Computed values

## HfZrO4 [Pc], Sc on Hf's site next to Y on Hf's site, polar orthorhombic phase, Hf and Zr in alternate (001) planes, charge -1, spin 1/2, about C1 symmetry, nucleus: Sc with 7 O at 2.05 to 2.32 Å, part of the defect, 2.05 Å from the atom with the most spin
hybrid DFT (HSE06) results
remark: this charge is never the stable one
local spin population from Voronoi analysis: -0.017 electrons
PAW-sphere s spin population of the atom: -0.002 electrons
atomic p spin population ρ_p (PAW sphere): -0.003 electrons
d-orbital spin population in the atom's PAW sphere: -0.017 electrons

## beta-Si₃N₄, Nb_{Si}, charge -1, spin 1, about Cs symmetry, nucleus: Si with 4 N at 1.67 to 1.76 Å, 3.02 Å from the atom with the most spin, mean of 2 alike
DD-PBE0 on HSE06 geometries results
local spin population from Voronoi analysis: 0.034 electrons

## diamond cubic Si [Fd-3m], interstitial Co, charge 0, spin 1/2, about D3d symmetry, nucleus: Si with 4 Si at 2.33 to 2.36 Å, 4.49 Å from the atom with the most spin, mean of 6 alike
hybrid DFT (HSE06) results
remark: not HSE06's ground state
local spin population from Voronoi analysis: -0.002 electrons
atomic p spin population ρ_p (PAW sphere): 0.001 electrons
d-orbital spin population in the atom's PAW sphere: -0.001 electrons

## m-HfO₂, Sn_{Hf}-F_{O} complex, charge 0, spin 1/2, on the O site with 3 Hf at a mean 2.08 Å, about C1 symmetry, nucleus: F with 2 Hf at 2.08 to 2.21 Å and 1 Sn at 2.34 Å, part of the defect, 2.34 Å from the atom with the most spin
hybrid DFT (HSE06) results
remark: this charge is never the stable one
local spin population from Voronoi analysis: 0.056 electrons
PAW-sphere s spin population of the atom: 0.005 electrons
atomic p spin population ρ_p (PAW sphere): 0.023 electrons